Computed values

Task: estimate the revTPSS result for a neutral H<sub>i</sub> center in AgAl (P3m1) (32-atom simulation cell, Ag-rich chemical potentials) (remark: doubtful: it includes the strain energy of another functional's geometry).
Answer: formation energy E<sub>f</sub> 0.89 eV